{"compound": "wurtzite aluminium nitride", "space_group": "P6₃mc, No. 186", "system": "Si_Al–Ge_Al complex, charge +1, spin 1/2, about Cs symmetry", "method": "PBEsol on HSE06 geometries", "remark": "this charge is never the stable one", "summed spin population Σρ(Al) [electrons]": 0.13, "summed spin population Σρ(Ge) [electrons]": 0.28, "summed spin population Σρ(N) [electrons]": 0.57, "summed spin population Σρ(Si) [electrons]": 0.03}
{"compound": "alpha-aluminum(III) oxide", "space_group": "R-3c, No. 167", "system": "Re_Al defect, charge +2, spin 1, about C1 symmetry", "method": "HSE06", "summed spin population Σρ(Al) [electrons]": 0.04, "summed spin population Σρ(O) [electrons]": 0.49, "summed spin population Σρ(Re) [electrons]": 1.46}